Relaxed structures from a DFT study of interstitial La at the 90° Shockley partial in Si (Fd-3m)

They can include metastable forms and reference structures, such as a clean host or a free molecule. Learned potentials proposed many of the starting structures, and made any amorphous part.

The defect in the dipole's cell (LaSi576, charge -1), relaxed in r2SCAN:
577
Lattice="18.8433 -18.9121 -0.0004 21.0148 18.9121 -0.0003 0 0 15.3992" pbc="T T T"
Si 16.457 -13.007 0.03
Si 23.096 -12.982 0.043
Si 18.67 -12.216 0.03
Si 25.268 -12.135 0.043
Si 11.935 -9.85 0.02
Si 25.241 -9.795 0.004
Si 7.481 -6.658 0.041
Si 9.708 -5.794 0.039
Si 30.738 3.532 0.022
Si 30.703 5.895 0.005
Si 32.959 6.665 0.02
Si 26.256 9.059 0.004
Si 28.493 9.858 0.024
Si 15.179 12.18 0.033
Si 21.77 12.197 0.023
Si 17.383 12.936 0.005
Si 23.983 12.992 0.035
Si 17.323 15.268 0.018
Si 19.478 16.133 0.048
Si 21.026 -16.153 0.079
Si 16.573 -15.366 0.064
Si 9.702 -3.378 0.06
Si 5.086 -2.751 0.091
Si 31.943 -2.793 0.095
Si 38.13 -0.41 0.078
Si 35.934 0.383 0.053
Si 35.388 2.708 0.07
Si 8.652 2.903 0.127
Si 4.356 3.575 0.09
Si 23.893 15.351 0.066
Si 4.763 -0.394 0.238
Si 2.512 0.401 0.155
Si 9.1 0.624 0.522
Si 32.68 -0.582 0.659
Si 11.362 0.63 1.429
Si 15.728 -0.405 1.707
Si 13.143 -3.483 1.826
Si 15.435 -2.75 1.832
Si 34.755 -0.606 1.805
Si 22.29 -0.406 1.837
Si 28.821 -0.446 1.82
Si 17.979 0.387 1.786
Si 24.502 0.413 1.84
Si 18.277 2.734 1.838
Si 11.778 2.913 1.789
Si 13.992 3.599 1.815
Si 15.277 -12.265 1.943
Si 15.268 -9.882 1.919
Si 21.944 -9.847 1.925
Si 28.521 -9.786 1.884
Si 17.499 -9.087 1.916
Si 10.814 -9.03 1.947
Si 24.14 -9.03 1.924
Si 30.733 -6.763 1.887
Si 17.53 -6.721 1.884
Si 24.154 -6.687 1.895
Si 13.079 -5.862 1.877
Si 19.756 -5.926 1.887
Si 26.362 -5.901 1.886
Si 19.854 -3.568 1.858
Si 26.425 -3.559 1.876
Si 22.076 -2.757 1.868
Si 28.64 -2.799 1.898
Si 24.918 2.745 1.871
Si 20.51 3.54 1.86
Si 27.2 3.52 1.923
Si 34.055 5.809 1.947
Si 14.053 5.94 1.856
Si 20.632 5.896 1.884
Si 27.319 5.887 1.909
Si 16.261 6.702 1.877
Si 22.862 6.695 1.898
Si 9.69 6.809 1.871
Si 16.284 9.047 1.912
Si 22.905 9.056 1.922
Si 11.901 9.829 1.88
Si 18.489 9.832 1.918
Si 25.134 9.845 1.933
Si 18.463 12.181 1.948
Si 17.714 -16.16 1.989
Si 19.907 -15.356 1.996
Si 19.791 -13.002 1.959
Si 21.988 -12.2 1.961
Si 10.828 -6.629 1.951
Si 32.92 -5.985 1.977
Si 6.328 -5.889 1.971
Si 32.892 -3.652 2.048
Si 6.26 -3.517 2.004
Si 35.09 -2.911 1.959
Si 8.478 -2.652 2.021
Si 31.745 2.662 2.014
Si 5.451 2.769 2.025
Si 34.082 3.396 1.956
Si 7.575 3.668 2.039
Si 7.513 6 1.973
Si 29.577 6.644 1.961
Si 29.609 9.042 1.952
Si 25.118 12.214 1.957
Si 20.658 12.984 1.953
Si 20.565 15.337 1.982
Si 22.758 16.141 1.998
Si 1.454 -0.409 2.08
Si 39.067 0.396 2.052
Si 5.828 0.421 2.187
Si 31.151 0.337 2.281
Si 8.103 -0.312 2.38
Si 12.372 -0.308 3.425
Si 14.657 0.403 3.605
Si 12.025 -2.651 3.741
Si 19.03 -0.415 3.729
Si 25.56 -0.404 3.745
Si 27.777 0.381 3.72
Si 14.994 2.747 3.733
Si 10.779 3.765 3.739
Si 18.62 -9.867 3.843
Si 14.157 -9.067 3.838
Si 20.835 -9.067 3.843
Si 27.418 -9.041 3.813
Si 14.186 -6.686 3.805
Si 20.857 -6.711 3.813
Si 27.412 -6.721 3.809
Si 29.631 -6.038 3.805
Si 16.432 -5.918 3.803
Si 23.068 -5.902 3.815
Si 29.633 -3.731 3.808
Si 16.528 -3.557 3.765
Si 23.155 -3.551 3.789
Si 18.778 -2.766 3.779
Si 25.367 -2.754 3.791
Si 21.261 0.402 3.765
Si 21.585 2.745 3.787
Si 28.312 2.697 3.845
Si 17.216 3.534 3.764
Si 23.839 3.547 3.804
Si 17.324 5.891 3.799
Si 23.966 5.907 3.822
Si 10.782 6.071 3.784
Si 19.542 6.685 3.812
Si 26.213 6.688 3.841
Si 12.999 6.752 3.785
Si 19.58 9.04 3.841
Si 12.998 9.075 3.808
Si 15.201 9.831 3.844
Si 21.794 9.839 3.85
Si 21.024 -16.158 3.926
Si 16.524 -15.388 3.887
Si 16.434 -13.025 3.868
Si 23.089 -12.992 3.891
Si 18.653 -12.228 3.872
Si 25.259 -12.153 3.892
Si 11.925 -9.87 3.864
Si 25.222 -9.82 3.852
Si 7.482 -6.659 3.891
Si 9.71 -5.796 3.888
Si 9.704 -3.379 3.91
Si 5.086 -2.753 3.94
Si 37.871 -0.422 3.903
Si 35.538 0.338 3.869
Si 35.312 2.707 3.875
Si 30.635 3.428 3.949
Si 4.353 3.568 3.938
Si 30.689 5.823 3.905
Si 32.933 6.642 3.874
Si 26.257 9.062 3.858
Si 28.495 9.859 3.88
Si 15.173 12.164 3.892
Si 21.769 12.198 3.876
Si 17.359 12.962 3.882
Si 23.983 12.99 3.886
Si 17.286 15.305 3.93
Si 23.892 15.348 3.917
Si 19.444 16.145 3.905
Si 31.763 -2.856 3.975
Si 2.522 0.4 4.002
Si 8.654 2.903 3.976
Si 4.77 -0.396 4.088
Si 31.132 -0.623 4.448
Si 9.103 0.624 4.371
Si 11.363 0.63 5.278
Si 28.935 -0.632 5.458
Si 15.718 -0.404 5.56
Si 17.966 0.389 5.64
Si 11.777 2.914 5.639
Si 28.518 -9.786 5.735
Si 30.727 -6.769 5.742
Si 17.542 -6.709 5.731
Si 24.138 -6.705 5.744
Si 13.079 -5.866 5.725
Si 19.77 -5.916 5.734
Si 26.342 -5.937 5.733
Si 19.87 -3.559 5.706
Si 26.38 -3.606 5.718
Si 13.142 -3.485 5.676
Si 28.588 -2.924 5.713
Si 15.432 -2.751 5.682
Si 22.098 -2.748 5.714
Si 22.338 -0.399 5.685
Si 24.572 0.411 5.69
Si 18.274 2.735 5.688
Si 24.933 2.75 5.732
Si 20.508 3.541 5.711
Si 13.99 3.601 5.664
Si 14.051 5.942 5.707
Si 20.631 5.896 5.735
Si 16.26 6.7 5.728
Si 22.862 6.694 5.749
Si 9.69 6.809 5.722
Si 11.901 9.825 5.736
Si 17.686 -16.161 5.814
Si 19.887 -15.363 5.832
Si 13.086 -13.035 5.798
Si 19.78 -13.008 5.801
Si 15.311 -12.227 5.791
Si 21.978 -12.208 5.806
Si 15.285 -9.856 5.766
Si 21.935 -9.856 5.772
Si 17.514 -9.071 5.763
Si 10.813 -9.038 5.794
Si 24.129 -9.045 5.772
Si 10.828 -6.634 5.8
Si 32.91 -5.972 5.814
Si 6.33 -5.891 5.821
Si 34.991 -2.779 5.833
Si 38.992 0.388 5.822
Si 27.22 3.516 5.765
Si 34.168 3.505 5.811
Si 27.32 5.883 5.77
Si 7.513 6 5.822
Si 29.578 6.645 5.823
Si 16.283 9.043 5.765
Si 29.606 9.039 5.81
Si 22.906 9.054 5.771
Si 18.486 9.832 5.769
Si 25.135 9.846 5.786
Si 18.457 12.181 5.8
Si 25.12 12.214 5.807
Si 20.65 12.992 5.799
Si 20.557 15.349 5.828
Si 22.751 16.145 5.84
Si 32.849 -3.639 5.881
Si 6.264 -3.519 5.851
Si 8.481 -2.652 5.868
Si 1.406 -0.41 5.88
Si 34.593 -0.434 5.898
Si 31.935 2.668 5.855
Si 5.455 2.769 5.871
Si 7.578 3.669 5.888
Si 5.84 0.424 6.03
Si 8.11 -0.313 6.229
Si 32.322 0.336 6.19
Si 12.367 -0.308 7.276
Si 28.021 0.306 7.469
Si 14.651 0.404 7.458
Si 16.533 -3.552 7.613
Si 23.173 -3.536 7.642
Si 18.786 -2.763 7.625
Si 12.023 -2.653 7.591
Si 25.393 -2.741 7.639
Si 19.035 -0.412 7.572
Si 25.717 -0.399 7.556
Si 21.273 0.403 7.599
Si 14.989 2.749 7.584
Si 21.59 2.749 7.636
Si 28.382 2.658 7.65
Si 17.211 3.533 7.614
Si 10.778 3.765 7.59
Si 17.322 5.889 7.649
Si 10.782 6.071 7.635
Si 12.999 6.753 7.638
Si 16.564 -15.358 7.74
Si 16.46 -12.999 7.719
Si 23.087 -12.992 7.737
Si 18.674 -12.209 7.722
Si 25.258 -12.152 7.74
Si 11.929 -9.862 7.717
Si 18.633 -9.851 7.693
Si 25.223 -9.818 7.701
Si 14.164 -9.06 7.688
Si 20.846 -9.055 7.694
Si 27.42 -9.037 7.665
Si 7.482 -6.658 7.744
Si 14.19 -6.68 7.655
Si 20.869 -6.698 7.664
Si 27.418 -6.716 7.661
Si 29.637 -6.027 7.663
Si 16.439 -5.914 7.651
Si 23.081 -5.891 7.666
Si 9.71 -5.797 7.738
Si 29.64 -3.72 7.655
Si 35.367 2.75 7.737
Si 23.846 3.549 7.656
Si 30.717 5.792 7.742
Si 23.964 5.908 7.674
Si 19.54 6.683 7.66
Si 26.214 6.686 7.694
Si 32.949 6.652 7.725
Si 19.581 9.037 7.686
Si 12.998 9.076 7.663
Si 26.256 9.061 7.711
Si 15.199 9.842 7.691
Si 21.793 9.841 7.696
Si 28.494 9.859 7.733
Si 15.167 12.177 7.733
Si 21.77 12.2 7.717
Si 17.351 12.987 7.718
Si 23.982 12.994 7.731
Si 17.259 15.339 7.748
Si 21.021 -16.156 7.76
Si 9.703 -3.381 7.759
Si 31.78 -2.858 7.822
Si 5.088 -2.749 7.782
Si 37.987 -0.402 7.775
Si 2.505 0.4 7.807
Si 35.739 0.398 7.763
Si 8.653 2.902 7.826
Si 30.723 3.378 7.765
Si 4.351 3.568 7.78
Si 23.897 15.353 7.757
Si 19.437 16.149 7.751
Si 4.759 -0.394 7.912
Si 31.371 -0.571 8.236
Si 9.105 0.624 8.221
Si 11.362 0.632 9.131
Si 29.113 -0.579 9.325
Si 15.72 -0.404 9.408
Si 13.141 -3.484 9.525
Si 15.434 -2.751 9.531
Si 22.364 -0.395 9.506
Si 17.971 0.387 9.486
Si 24.616 0.398 9.481
Si 18.27 2.734 9.537
Si 11.777 2.915 9.491
Si 13.989 3.603 9.517
Si 13.107 -13.019 9.649
Si 15.33 -12.212 9.641
Si 15.294 -9.844 9.617
Si 21.948 -9.842 9.623
Si 28.52 -9.786 9.586
Si 17.523 -9.061 9.614
Si 10.815 -9.036 9.646
Si 24.142 -9.03 9.623
Si 30.731 -6.76 9.6
Si 17.547 -6.701 9.581
Si 24.158 -6.686 9.595
Si 13.08 -5.864 9.575
Si 19.776 -5.909 9.584
Si 26.364 -5.907 9.585
Si 19.875 -3.552 9.555
Si 26.426 -3.567 9.568
Si 28.645 -2.864 9.565
Si 22.106 -2.744 9.561
Si 24.959 2.74 9.569
Si 20.504 3.539 9.556
Si 27.265 3.482 9.582
Si 14.05 5.945 9.56
Si 20.629 5.894 9.582
Si 27.335 5.861 9.606
Si 16.259 6.703 9.577
Si 22.857 6.696 9.597
Si 9.689 6.809 9.572
Si 16.283 9.047 9.609
Si 22.903 9.057 9.619
Si 11.901 9.833 9.59
Si 18.487 9.835 9.609
Si 25.131 9.85 9.633
Si 18.463 12.185 9.628
Si 20.659 12.988 9.643
Si 17.732 -16.145 9.661
Si 19.921 -15.347 9.68
Si 19.799 -12.993 9.652
Si 21.994 -12.195 9.657
Si 10.828 -6.632 9.651
Si 32.919 -5.964 9.666
Si 6.326 -5.883 9.668
Si 32.86 -3.632 9.732
Si 6.261 -3.512 9.699
Si 35.01 -2.773 9.677
Si 8.479 -2.651 9.717
Si 1.479 -0.404 9.731
Si 34.734 -0.412 9.72
Si 39.11 0.413 9.67
Si 31.995 2.65 9.702
Si 5.446 2.769 9.719
Si 34.205 3.526 9.665
Si 7.572 3.667 9.737
Si 7.511 5.999 9.672
Si 29.595 6.623 9.656
Si 29.611 9.028 9.654
Si 25.117 12.218 9.654
Si 20.573 15.343 9.66
Si 22.765 16.145 9.683
Si 5.824 0.422 9.869
Si 32.507 0.343 10.043
Si 8.099 -0.311 10.071
Si 12.368 -0.308 11.127
Si 27.959 0.335 11.234
Si 14.653 0.402 11.307
Si 12.023 -2.652 11.442
Si 19.048 -0.412 11.414
Si 25.68 -0.392 11.394
Si 21.29 0.399 11.431
Si 14.992 2.747 11.433
Si 10.776 3.768 11.441
Si 18.641 -9.842 11.543
Si 14.168 -9.056 11.539
Si 20.853 -9.05 11.544
Si 27.425 -9.029 11.514
Si 14.191 -6.677 11.506
Si 20.872 -6.694 11.514
Si 27.424 -6.707 11.513
Si 29.642 -6.001 11.521
Si 16.44 -5.912 11.501
Si 23.084 -5.889 11.516
Si 29.663 -3.687 11.51
Si 16.533 -3.55 11.463
Si 23.179 -3.534 11.491
Si 18.788 -2.762 11.474
Si 25.4 -2.74 11.488
Si 35.907 0.419 11.545
Si 21.587 2.746 11.476
Si 28.387 2.661 11.514
Si 17.213 3.535 11.464
Si 23.842 3.541 11.484
Si 17.322 5.891 11.498
Si 23.964 5.903 11.516
Si 10.781 6.075 11.487
Si 19.54 6.682 11.507
Si 26.214 6.68 11.524
Si 12.997 6.76 11.492
Si 19.581 9.037 11.529
Si 12.998 9.087 11.519
Si 15.204 9.839 11.54
Si 21.793 9.84 11.545
Si 21.024 -16.152 11.621
Si 16.613 -15.342 11.586
Si 16.478 -12.985 11.568
Si 23.091 -12.987 11.59
Si 18.688 -12.2 11.573
Si 25.262 -12.148 11.591
Si 11.932 -9.857 11.569
Si 25.228 -9.813 11.552
Si 7.479 -6.652 11.587
Si 9.709 -5.794 11.587
Si 9.701 -3.377 11.61
Si 5.089 -2.749 11.635
Si 38.107 -0.4 11.599
Si 35.434 2.757 11.567
Si 30.747 3.361 11.593
Si 4.354 3.572 11.636
Si 30.728 5.79 11.587
Si 32.961 6.657 11.573
Si 26.255 9.059 11.552
Si 28.491 9.866 11.569
Si 15.184 12.172 11.574
Si 21.772 12.198 11.566
Si 17.374 12.968 11.555
Si 23.984 12.994 11.581
Si 17.309 15.313 11.561
Si 23.897 15.352 11.608
Si 19.477 16.144 11.588
Si 31.799 -2.803 11.662
Si 2.535 0.406 11.674
Si 8.65 2.905 11.676
Si 4.777 -0.391 11.773
Si 31.358 -0.498 11.932
Si 9.093 0.624 12.07
Si 11.356 0.629 12.979
Si 28.604 -0.665 13.201
Si 15.727 -0.405 13.256
Si 17.979 0.387 13.33
Si 24.586 0.403 13.328
Si 11.775 2.912 13.339
Si 28.526 -9.771 13.438
Si 17.547 -6.699 13.432
Si 24.132 -6.712 13.449
Si 26.334 -5.95 13.439
Si 13.08 -5.863 13.427
Si 19.774 -5.91 13.434
Si 19.872 -3.554 13.405
Si 26.37 -3.629 13.427
Si 13.143 -3.483 13.375
Si 28.576 -2.943 13.43
Si 15.435 -2.75 13.382
Si 22.1 -2.747 13.409
Si 22.343 -0.397 13.36
Si 18.277 2.735 13.385
Si 24.922 2.744 13.414
Si 20.511 3.539 13.405
Si 27.2 3.503 13.393
Si 13.989 3.598 13.365
Si 14.052 5.939 13.406
Si 20.631 5.897 13.432
Si 27.319 5.876 13.448
Si 16.26 6.702 13.428
Si 22.861 6.694 13.443
Si 9.692 6.82 13.424
Si 11.904 9.857 13.446
Si 17.719 -16.151 13.532
Si 19.911 -15.352 13.544
Si 13.128 -12.992 13.499
Si 19.792 -12.999 13.508
Si 15.348 -12.199 13.493
Si 21.987 -12.203 13.511
Si 21.937 -9.854 13.476
Si 15.301 -9.835 13.468
Si 17.527 -9.058 13.465
Si 10.815 -9.032 13.494
Si 24.131 -9.047 13.475
Si 30.743 -6.727 13.455
Si 10.828 -6.629 13.502
Si 32.942 -5.961 13.504
Si 6.327 -5.888 13.52
Si 32.915 -3.628 13.535
Si 35.088 -2.834 13.497
Si 35.04 -0.473 13.491
Si 39.13 0.412 13.542
Si 32.137 2.738 13.485
Si 34.322 3.559 13.509
Si 7.515 6.006 13.524
Si 29.572 6.656 13.47
Si 16.284 9.047 13.462
Si 29.605 9.049 13.49
Si 22.904 9.055 13.468
Si 18.493 9.823 13.457
Si 25.133 9.846 13.48
Si 18.473 12.168 13.473
Si 25.117 12.215 13.505
Si 20.664 12.984 13.495
Si 20.579 15.338 13.515
Si 22.769 16.144 13.538
Si 6.259 -3.515 13.552
Si 8.477 -2.65 13.569
Si 1.494 -0.402 13.594
Si 32.899 0.343 13.558
Si 5.45 2.773 13.574
Si 7.575 3.673 13.589
Si 5.823 0.424 13.736
Si 8.099 -0.311 13.93
La 30.423 0.665 14.797
Si 12.37 -0.308 14.974
Si 14.659 0.402 15.155
Si 16.533 -3.553 15.314
Si 23.132 -3.569 15.348
Si 18.784 -2.764 15.324
Si 25.345 -2.802 15.348
Si 12.024 -2.652 15.291
Si 25.468 -0.461 15.308
Si 19.041 -0.413 15.266
Si 27.632 0.32 15.258
Si 21.277 0.402 15.289
Si 14.994 2.746 15.282
Si 21.588 2.747 15.333
Si 17.216 3.532 15.313
Si 23.838 3.549 15.343
Si 10.777 3.765 15.289
Si 17.325 5.89 15.348
Si 10.783 6.071 15.334
Si 13.001 6.751 15.335
Si 18.625 -9.86 15.397
Si 14.168 -9.055 15.39
Si 20.837 -9.067 15.397
Si 27.443 -8.999 15.367
Si 14.191 -6.678 15.357
Si 20.851 -6.714 15.368
Si 27.458 -6.663 15.365
Si 16.438 -5.913 15.352
Si 23.057 -5.915 15.37
Si 29.681 -5.912 15.375
Si 29.719 -3.557 15.384
Si 28.218 2.703 15.355
Si 23.963 5.907 15.368
Si 19.542 6.685 15.36
Si 26.212 6.683 15.379
Si 19.581 9.041 15.387
Si 13.003 9.074 15.358
Si 15.202 9.843 15.391
Si 21.795 9.839 15.397
